Simulation summary

crystal; space group; theory; magnetic moment per atom [μ_B/atom]
GaAl4N5; P3m1; HSE06; 0.00
Bi5Te4; P-3m1; optB86b-vdW; 0.00